compound & system & theory & remark & result \\
\hline
hydroxylated monoclinic HfO2(-111), with 2.3 terminal OH and 2.3 bridging OH per nm², after replacing 3.1 OH per nm² by Cl & 1.31 nm² cell & r2SCAN+rVV10 & - & change in vacuum level on surface modification, aligned to the potential in the slab interior 0.58 eV \\
InGaZnO₄ quenched into the amorphous state at 270 K ps⁻¹ & O atom (of a hydroxyl; neighbours Zn at 2.04 Å (which has 6 O), Zn at 2.06 Å (4 O), In at 2.24 Å (6 O); H at 0.975 Å; 0.98 Å from the defect) at interstitial H (charge +1; as a hydroxyl; nearest metals Zn at 2.4 Å, Zn at 2.5 Å, Ga at 2.6 Å, In at 2.8 Å and Zn at 2.8 Å) & LAK ΔSCF on r2SCAN geometries & a learned potential made the glass; includes a lasting rearrangement of the glass; without the cell's charged background, about 0.2 eV higher per unit of positive charge & O 1s XPS binding energy shift vs. the mean over O atoms in the defect-free film 1.86 eV \\
gas-phase reaction Ta(OEt)5 + H2S → Ta(OEt)4(SH) + EtOH & - & ωB97M-V//PBE0-D3(BJ) & not checked against measurements & enthalpy of reaction at 298 K 24.0 kJ mol⁻¹; Gibbs free energy of reaction at 298 K and 1 bar 19 kJ mol⁻¹; Gibbs free energy of reaction at 500 K and 1 bar 13 kJ mol⁻¹; Gibbs free energy of reaction at 700 K and 1 bar 7 kJ mol⁻¹ \\
Mg-substituted polar orthorhombic Hf₀.₅Zr₀.₅O₂ with Mg on 3.12% of cation sites and 1.56% of the O sites vacant to compensate it & (001) film at +2% biaxial strain, one quasi-random Zr16Hf15MgO63 cell, uniform polarization reversal through the tetragonal structure & r2SCAN+rVV10 & the tetragonal structure is no minimum here, so the path may pass by others & average anion displacement relative to the cations 0.495 Å; effective charge of an anion over its travel -1.88 e \\
the gas-phase reaction V(iPr)4 → VH(iPr)3 + propene & - & ωB97M(2)//PBE0-D3(BJ) & not checked against measurements & enthalpy of reaction at 298 K 111.6 kJ mol⁻¹ \\
SiH₂N(C(CH₃)(NCH₃))(CH₃)* → SiHN(C(CH₃)(NCH₃))(CH₃)* + H* on the Ir(111) surface & - & harmonic transition-state theory on rev-vdW-DF2 & this method missed its lab check on barriers; the saddle is mainly another motion than the bond's breaking & log10 k_f(200 °C) in s⁻¹ 12.8; log10 k_f(300 °C) in s⁻¹ 12.8; log10 k_f(400 °C) in s⁻¹ 12.8; log10 of the reverse rate coefficient in s⁻¹ per surface site at 300 °C, for unit coverages of the reacting species 4.7 \\
amorphous SiO₂ slab with an areal density of 4.1 OH per nm² & etch step (*O)3Si(OH) + H2O(g) → (*O)2Si(OH)2 + *OH (H2O breaking the Si-O back bond), at a site where one Si atom starts bonded to O at 1.59, O at 1.61, O at 1.64, O at 1.65 Å, 1.45 nm² cell & ωB97M-V//r2SCAN+rVV10 with a CCSD(T) cluster correction & not checked against measurements; one patch of a glass that a learned potential made; one site of one small amorphous model; the surface is metastable, as it has a lower form & adsorption energy of the unreacted molecule (negative = exothermic) -0.66 eV; product energy with respect to the separated reactants -1.05 eV \\
Si(100)-(2×1), with one NH2 and one H on each dimer, and every NH2 on the same side of the row & etch step (*Si)2(*SiH)Si(NH2) + H2O(g) + H2O(g) → (*Si)(*SiH)Si(NH2)(OH) + *SiH + H2O(g) (H2O breaking the Si-Si back bond, with a second H2O as the proton's relay), 1.18 nm² cell & RPBE//r2SCAN+rVV10 & r2SCAN+rVV10 missed its lab check on barriers & ΔE‡ relative to the adsorbed reactants 2.16 eV; barrier height relative to the separated reactants 1.86 eV; reverse activation barrier with respect to the adsorbed final state 1.65 eV \\